DFT results

Q: What does RPBE on r²SCAN geometries give for interstitial Ga in cobalt disilicide (CoSi2) (Fm-3m, no. 225) (remark: not checked against measurements; a lower, disordered structure isn't counted; it pushes an atom of Co off its site)?
A: The E_sol(Ga) vs. bulk Ga is 1.73 eV.

Task: estimate the rev-vdW-DF2//r²SCAN+rVV10 result for the reaction O-Si(NMe2)3* + NH3 → O-Si(NH2)(NMe2)2* + HNMe2 (co-reactant's ligand exchange; following O-H* + Si(NMe2)4 → O-Si(NMe2)3* + HNMe2; the grafted Si is bonded to one O of the surface) on α-cristobalite SiO2(101) with 4.9 single silanols per nm² (1.63 nm² cell) (remark: not checked against measurements).
Answer: initial-state adsorption energy ΔE_ads (negative if energetically favourable) -0.65 eV, ΔE_rxn (separated reactants → separated products) -0.02 eV, net energy change from isolated reactants to isolated products at the most favorable site examined -0.12 eV, reaction energy from isolated reactants to adsorbed products (before desorption) -0.57 eV and desorption energy of the gaseous byproduct 0.56 eV

Q: What does r²SCAN+rVV10 on rev-vdW-DF2 geometries give for an ordered monolayer of the amine C10H6F17N (R-NH2 → RNH2*, R = 1H,1H,2H,2H-perfluorodecyl) on (001) face of bare monoclinic ZrO2 (grafting density 3.73 molecules/nm², 1 per simulation cell) (remark: this kind of calculation missed its lab check; such changes were mostly too negative; the surface may rebuild to a lower form)?
A: The change in work function after coating, taken as the vacuum-level step with band bending neglected is -1.41 eV.

Q: What does rev-vdW-DF2 give for P substituting for one Si atom at a depth of 0.4 Å in Sc-terminated ScSi(010) (axes c < a < b) (remark: this method missed its lab check on pure metals)?
A: The E_subst for P replacing Si, with μ(P) = E(PH3, gas) − (3/2)E(H2, gas) and μ(Si) = E(solid Si) per atom is -0.87 eV.

Q: What does HSE06 on r²SCAN geometries give for an O atom (bonded to 1 In, 1 Ga and 1 Zn; to 1 In and 2 Ga without the defect; 3.79 Å from the defect) at an O vacancy (charge 0; the missing O was bonded to 2 Ga and 1 Zn; nearest metals Ga at 0.9 Å, Ga at 2.0 Å, Zn at 2.2 Å, Zn at 2.9 Å and Ga at 3.2 Å) in a-InGaZnO (In:Ga:Zn = 2:3:1) (remark: such values missed their lab check; a learned potential made the glass; includes a lasting rearrangement of the glass)?
A: The C_Q(¹⁷O) is -4.40 MHz.

Task: estimate the r²SCAN-D4/SMD//B3LYP-D4 result for the cleavage of the Si-O bond in the HSQ model cluster SiH2(OSiH3)-OSiH3 by aqueous F⁻ (3 extra explicit H2O, [etchant] = 1 M, associative pathway) (remark: this method missed its lab check; rough, as its top isn't a saddle).
Answer: ΔG‡(25 °C, largest rise from reactants or any earlier minimum) 60.6 kJ mol⁻¹ and common logarithm of the transition-state theory (TST) rate per bond per second in 1 molar etchant at 25 °C 2.2

Q: What does r²SCAN on HSE06 geometries give for a Pb dopant on a Ga site in beta-gallium oxide (C2/m, no. 12) (charge 0, spin 1/2, on the Ga site with 6 O at a mean 2.00 Å, about Cs symmetry, nucleus: Ga with 4 O at 1.81 to 1.85 Å, 3.44 Å from the atom with the most spin, mean of 2 alike) (remark: this charge is never the stable one; the isotropic part lacks core polarization; in a test radical the isotropic part was over 25% off the all-electron value)?
A: The ⁶⁹Ga isotropic hyperfine coupling is 37.4 MHz and the ⁶⁹Ga anisotropic hyperfine parameter b (A∥ = a + 2b) is 1.93 MHz.

Q: What does PBEsol + non-self-consistent spin-orbit coupling on rescaled r²SCAN geometries give for a free-standing 0.71 nm thick (001) film of Ru2Al3 (I4/mmm) (5 atomic layers, both faces Al-terminated and cut 1.26 Å above the next Ru layer)?
A: The density of states at the Fermi level is 0.181 states/(eV atom).